First-principles data

Q: What does DD-PBE0 on HSE06 geometries give for molybdenum on a lattice site (Mo(C)) in C (#227) (charge +1, spin 1/2, about C2v symmetry, nucleus: Mo with 12 C at 1.85 to 2.57 Å, part of the defect and with the most spin) (remark: not checked against measurements)?
A: The quadrupole coupling eQVzz/h of ⁹⁵Mo is -5.24 MHz.